First-principles data

With r2SCAN+rVV10, we obtain for Ba3Au4Sb4 (barium gold antimonide) in C2/m, #12 a mean net atomic charge of Ba from Bader analysis of 1.33 e, a mean net atomic charge of Au from Bader analysis of -0.75 e and a mean net atomic charge of Sb from Bader analysis of -0.25 e.
Calculations on Y2ZnTiO6 in R3 with r²SCAN yield a mean net atomic charge of Y from Bader analysis of 2.25 e, a mean net atomic charge of Zn from Bader analysis of 1.35 e, a mean net atomic charge of Ti from Bader analysis of 2.31 e and a mean net atomic charge of O from Bader analysis of -1.36 e.
With r2SCAN+rVV10, we obtain for C18H12MnNO7 in P-1, #2 a mean net atomic charge of N from Bader analysis of -1.30 e, a mean net atomic charge of H from Bader analysis of 0.08 e, a mean net atomic charge of Mn from Bader analysis of 1.15 e, a mean net atomic charge of C from Bader analysis of 0.42 e and a mean net atomic charge of O from Bader analysis of -1.20 e.
With r2SCAN+rVV10, we obtain for C9H3DyO6 in P4322 a mean net atomic charge of Dy from Bader analysis of 2.32 e, a mean net atomic charge of H from Bader analysis of 0.11 e, a mean net atomic charge of C from Bader analysis of 0.57 e and a mean net atomic charge of O from Bader analysis of -1.29 e.
With r²SCAN, we obtain for ScIrSn intermetallic in P63/mmc, #194 a mean net atomic charge of Sc from Bader analysis of 1.58 e, a mean net atomic charge of Ir from Bader analysis of -1.73 e and a mean net atomic charge of Sn from Bader analysis of 0.16 e.
With r2SCAN+rVV10, we obtain for MnIrTe4 (manganese iridium telluride) in P2/m, #10 a mean net atomic charge of Mn from Bader analysis of 0.82 e, a mean net atomic charge of Ir from Bader analysis of -0.36 e and a mean net atomic charge of Te from Bader analysis of -0.11 e.
With r2SCAN+rVV10, we obtain for FrNa2BS3 in Pmmn a mean net atomic charge of Fr from Bader analysis of 0.81 e, a mean net atomic charge of Na from Bader analysis of 0.85 e, a mean net atomic charge of B from Bader analysis of 1.73 e and a mean net atomic charge of S from Bader analysis of -1.42 e.
With r2SCAN+U, we obtain for cubic perovskite LaCoO3 a mean net atomic charge of Co from Bader analysis of 1.55 e and a mean net atomic charge of O from Bader analysis of -1.24 e.
With r²SCAN, we obtain for SrPt2InSi (strontium platinum indium silicide) in P4/nmm, #129 a mean net atomic charge of Sr from Bader analysis of 1.44 e, a mean net atomic charge of Pt from Bader analysis of -1.41 e, a mean net atomic charge of In from Bader analysis of 0.38 e and a mean net atomic charge of Si from Bader analysis of 1.00 e.
With r²SCAN, we obtain for Au9Ga2Bi in P6/mmm a mean net atomic charge of Au from Bader analysis of -0.22 e, a mean net atomic charge of Ga from Bader analysis of 0.72 e and a mean net atomic charge of Bi from Bader analysis of 0.54 e.
Calculations on Ta2RuPt intermetallic in I4/mmm, #139 with r²SCAN yield a mean net atomic charge of Ta from Bader analysis of 1.16 e, a mean net atomic charge of Ru from Bader analysis of -0.84 e and a mean net atomic charge of Pt from Bader analysis of -1.48 e.
Calculations on kieserite-type ZnSeO4·H2O with r²SCAN yield a mean net atomic charge of Zn from Bader analysis of 1.46 e, a mean net atomic charge of H from Bader analysis of 0.65 e, a mean net atomic charge of Se from Bader analysis of 3.00 e and a mean net atomic charge of O from Bader analysis of -1.15 e.
With r²SCAN, we obtain for La2FeNiSi4 (lanthanum iron nickel silicide) in Amm2, #38 a mean net atomic charge of La from Bader analysis of 1.45 e, a mean net atomic charge of Fe from Bader analysis of -0.17 e, a mean net atomic charge of Ni from Bader analysis of -0.53 e and a mean net atomic charge of Si from Bader analysis of -0.55 e.
Calculations on Rb5SbO4Cl2 in Amm2, #38 with r2SCAN+rVV10 yield a mean net atomic charge of Rb from Bader analysis of 0.85 e, a mean net atomic charge of Sb from Bader analysis of 2.73 e, a mean net atomic charge of O from Bader analysis of -1.32 e and a mean net atomic charge of Cl from Bader analysis of -0.84 e.
With r2SCAN+rVV10, we obtain for Ba4LaS5 in I4/m a mean net atomic charge of Ba from Bader analysis of 1.39 e, a mean net atomic charge of La from Bader analysis of 1.84 e and a mean net atomic charge of S from Bader analysis of -1.48 e.
Calculations on MgAg5Au5 intermetallic in P-1, #2 with r²SCAN yield a mean net atomic charge of Mg from Bader analysis of 1.62 e, a mean net atomic charge of Ag from Bader analysis of 0.05 e and a mean net atomic charge of Au from Bader analysis of -0.37 e.
Calculations on Y6Sb2AsSe3 in C2/m, #12 with r2SCAN+rVV10 yield a mean net atomic charge of Y from Bader analysis of 1.73 e, a mean net atomic charge of Sb from Bader analysis of -1.82 e, a mean net atomic charge of As from Bader analysis of -2.01 e and a mean net atomic charge of Se from Bader analysis of -1.58 e.
With r2SCAN+rVV10, we obtain for Cs2SrInSb2 (cesium strontium indium antimonide) in Ibam, #72 a mean net atomic charge of Cs from Bader analysis of 0.68 e, a mean net atomic charge of Sr from Bader analysis of 1.31 e, a mean net atomic charge of In from Bader analysis of 0.20 e and a mean net atomic charge of Sb from Bader analysis of -1.43 e.
With r²SCAN, we obtain for K3LiPb2O6 (potassium lithium lead oxide) in C2/m, #12 a mean net atomic charge of K from Bader analysis of 0.82 e, a mean net atomic charge of Li from Bader analysis of 0.91 e, a mean net atomic charge of Pb from Bader analysis of 2.02 e and a mean net atomic charge of O from Bader analysis of -1.24 e.
With r²SCAN, we obtain for LiBeSb (lithium beryllium antimonide) in P63mc, #186 a mean net atomic charge of Li from Bader analysis of 0.88 e, a mean net atomic charge of Be from Bader analysis of 1.34 e and a mean net atomic charge of Sb from Bader analysis of -2.22 e.
With r²SCAN, we obtain for ZrAs2O7 in Pnnm, #58 a mean net atomic charge of Zr from Bader analysis of 2.83 e, a mean net atomic charge of As from Bader analysis of 2.99 e and a mean net atomic charge of O from Bader analysis of -1.26 e.
Calculations on PdGaSb (palladium gallium antimonide) in P42/mmc, #131 with r²SCAN yield a mean net atomic charge of Pd from Bader analysis of -0.67 e, a mean net atomic charge of Ga from Bader analysis of 0.42 e and a mean net atomic charge of Sb from Bader analysis of 0.25 e.
Calculations on KLi2CeI6 in R3 with r2SCAN+U yield a mean net atomic charge of K from Bader analysis of 0.84 e, a mean net atomic charge of Li from Bader analysis of 0.92 e, a mean net atomic charge of Ce from Bader analysis of 1.88 e and a mean net atomic charge of I from Bader analysis of -0.76 e.
Calculations on YbHgSn intermetallic in P63mc, #186 with r²SCAN yield a mean net atomic charge of Yb from Bader analysis of 1.36 e, a mean net atomic charge of Hg from Bader analysis of -0.87 e and a mean net atomic charge of Sn from Bader analysis of -0.48 e.